Simulation summary

When the (12-32) surface of Bi3OTe3 (space group P63/m) is calculated with r²SCAN+rVV10, the surface energy is 0.4 J/m2.
We ran r²SCAN on IrLa3O6(100) (space group P21/c) and found that its surface energy is 1.0 J/m2.
When V2ScC2(10-14) (space group R-3m) is calculated with r²SCAN, the surface energy is 1.9 J/m2.
When Ga24Zn3N27H2(10-14) (space group R3m) is calculated with r²SCAN, the surface energy is 1.7 J/m2.
When the (116) surface of La7Pt20B8 (space group I4/mmm) is calculated with r²SCAN, the surface energy is 1.3 J/m2.
When Hf4InN3(10-12) (space group P63/mmc) is calculated with r²SCAN, the surface energy is 2.0 J/m2.
When V5B6(112) (space group I41/amd) is calculated with r²SCAN, the surface energy is 3.3 J/m2.
We ran r²SCAN+rVV10 on Cs8S4H7Se3F(111) (space group Pm) and found that its surface energy is 0.2 J/m2.
When ordered Ba0.25Sr0.75Te0.5Se0.5(01-18) (space group R3m) is calculated with r²SCAN, the surface energy is 0.3 J/m2.
When the (101) surface of GeSiO4 (space group C2221) is calculated with GGA-PBEsol, the surface energy is 1.2 J/m2.
When magnesium indium selenide(102) (space group I-4) is calculated with r²SCAN+rVV10, the surface energy is 0.7 J/m2.
When ZnBeP4(110) (space group P43) is calculated with r²SCAN, the surface energy is 0.9 J/m2.
When Gd2Na2Cs4H3F9(210) (space group Pm-3m) is calculated with r²SCAN, the surface energy is 0.4 J/m2.
When Ga3Fe7(11-2) (space group C2/m) is calculated with r²SCAN, the surface energy is 1.8 J/m2.
We ran r²SCAN+rVV10 on Th2RbP3(01-13) (space group P-3m1) and found that its surface energy is 0.8 J/m2.
When AlCu2Sr(10-14) (space group R-3m) is calculated with r²SCAN, the surface energy is 1.0 J/m2.
We ran r²SCAN on the (0001) surface of SrZr2CN2 (space group P-3m1) and found that its surface energy is 1.5 J/m2.
When ScAgBa2O4(102) (space group P4/mmm) is calculated with r²SCAN, the surface energy is 0.9 J/m2.
When Pd9Zr3K2P7(12-31) (space group P-6) is calculated with r²SCAN+rVV10, the surface energy is 1.3 J/m2.
We ran r²SCAN on SnOs2Ti3O(311) (space group Fd-3m) and found that its surface energy is 1.9 J/m2.
When Bi2Sn8HgIr9(0001) (space group P-3m1) is calculated with r²SCAN, the surface energy is 0.2 J/m2.
When Au7Ir3Zr5(001) (space group Imm2) is calculated with r²SCAN, the surface energy is 1.6 J/m2.
When TaCu6O8Cl(100) (space group Fm-3m) is calculated with r²SCAN+U+rVV10, the surface energy is 1.6 J/m2.
When the (01-12) surface of In2BiTe (space group R-3m) is calculated with r²SCAN+rVV10, the surface energy is 0.6 J/m2.